First-principles data

Formula & Space group & Case & Functional & Remark & Result & expt. \\
\hline
Cu2In3Sn & Fmm2 & - & r2SCAN & - & formation energy from the elements 0.01 eV atom⁻¹ & - \\
monoclinic GaTe & C2/m & (20-1) surface & r²SCAN+D4 & - & ionization potential 5.17 eV & GaTe (C2/m): ionisation energy 4.95 eV \\
Ta48Ge15Sb & P1 & - & PBEsol & - & formation energy from the elements -0.30 eV atom⁻¹ & - \\
calcium strontium orthosilicate (SrCaSiO4) & P21/c & (001)-oriented surface & band alignment in G0W0 (on r²SCAN's bands) & about 1.5 eV more on a face of like energy & E_vac − E_VBM (G0W0, lowest-energy surface) 6.61 eV; G0W0 electron affinity of the most stable surface -1.11 eV & - \\
Ba3Sc2Te2O12 & Pn-3m & - & r2SCAN & without LO-TO splitting & highest optical phonon frequency at Γ 766 cm^-1 & - \\
Ta2CdC & P-3m1 & - & PBEsol & - & calculated band-gap energy 0.00 eV & - \\
Mg6Ge9N16 & P1 & - & r2SCAN & - & magnetic moment per atom 0.00 μ_B/atom & - \\
Co12Ir23Zn13 & P3m1 & - & r2SCAN & - & calculated band-gap energy 0.00 eV & - \\
ZnInAsTe & R3m & - & r²SCANh & - & calculated band-gap energy 1.08 eV & - \\
Mg12AlB17O39 & I-4 & - & r2SCAN & - & calculated band-gap energy 5.47 eV & - \\
SrLuMgGa2S6F & P312 & - & DD-RSH-CAM with spin-orbit coupling & - & calculated band-gap energy 4.37 eV & - \\
Zn(NH2)F & Pmm2 & scheme: MBD-FI, parts: layers & HSE06 without dispersion (on r²SCAN+rVV10's structures) & - & HSE06 interlayer binding energy without van der Waals correction 21.0 meV/Å² & - \\